Formula & System & Functional & Remark & Result \\
\hline
Ru(cymene)(chd) adsorbed on Ru(0001) precovered with 5.0 O per nm² & 1.59 nm² cell, chd: 1,3-cyclohexadiene, cymene: p-cymene & optB88-vdW//rev-vdW-DF2 & the same calculation in rev-vdW-DF2 missed its lab check on clean surfaces & adsorption energy (negative if bound) -1.69 eV; change in adsorption energy from the clean surface (positive if weaker) 0.07 eV \\
N2O* on PF3-precovered Mo(110), 3.6 PF3 nm⁻² & 1.12 nm² surface supercell & rev-vdW-DF2 & this method missed its lab check on clean surfaces; an adsorbed state may be short-lived; only a state on top of the layer, and a chemisorbed one may have been missed; it may split as it lands & adsorption energy (negative if bound) -0.13 eV \\
Ir(hfac)(CO)2 adsorbed on Ir(111) precovered with 11.2 Al per nm² & 1.61 nm² cell, hfac: hexafluoroacetylacetonate & RPBE//rev-vdW-DF2 & the same calculation in rev-vdW-DF2 missed its lab check on clean surfaces; the surface itself rearranges; it may split as it lands; the search may have missed a lower arrangement of the layer & adsorption energy (negative if bound) -3.65 eV \\
CH3(ad) on a Rh(111) slab preloaded with 1.9 C5H4Et groups per nm² & 1.57 nm² surface supercell & optB88-vdW//rev-vdW-DF2 & the same calculation in rev-vdW-DF2 missed its lab check on clean surfaces & adsorption energy (negative if bound) -1.98 eV \\